Calculated properties

With RPBE, we obtain for PdCd (space group No. 123) (remark: not checked against measurements) an a-axis Drude plasma energy squared of 35.2 eV² and a c-axis Drude plasma energy squared of 65.1 eV².